DFT results

Ra4CuAsS3 (P4/nmm) was studied in DFT (r2SCAN), where its bulk modulus B equals 40 GPa.

Within r2SCAN+U, Na3O12Sc2V3 garnet is found to have a bulk modulus B of 80 GPa.